Computed values

| crystal | symmetry | theory | result |
|---|---|---|---|
| Sc3HfN4 | Cmmm | DFT (r2SCAN) | density 6.73 g cm⁻³; decomposition energy ΔEd (compound minus competing phases) -4 meV/atom; cohesive energy of the solid 6.88 eV/atom; electronic density of states at the Fermi level N(EF) 0.15 per eV per atom |
| Ce6YO12 | R-3 | DFT (r2SCAN) | density 6.42 g cm⁻³; decomposition energy ΔEd (compound minus competing phases) 2 meV/atom; cohesive energy of the solid 7.03 eV/atom |